First-principles data

r²SCAN+rVV10 run on hexafluoroacetylacetone (enol) adsorbed on Ir(111), with a quarter layer of O in fcc hollows (2×2), coverage 0.98 per nm², intact (remark: a bond of the surface opens) finished: shortest adsorbate–surface O–Ir distance = 2.14 angstrom, shortest adsorbate–surface C–Ir distance = 2.15 angstrom, shortest adsorbate–surface C–O distance = 1.33 angstrom, largest change in d(C–C) from the free to the adsorbed molecule = 0.188 angstrom, largest change in C-O bond length on adsorption = 0.184 angstrom, largest change in O-H bond length on adsorption = -0.038 angstrom